DFT results

Formula, Case, Method, Remark, ⁶⁷Zn quadrupole coupling C_Q (eQV_zz/h) [MHz]
reduced-density amorphous InGaZnO4 (ρ = 5.24 g cm⁻³), "Zn atom (bonded to 4 O; 2.35 Å from the defect) at interstitial H (charge +1; as a hydroxyl; nearest metals Zn at 2.4 Å, Zn at 2.4 Å, In at 2.7 Å, In at 2.7 Å and In at 2.7 Å)", LAK on r2SCAN geometries, such values missed their lab check; a learned potential made the glass, 21.7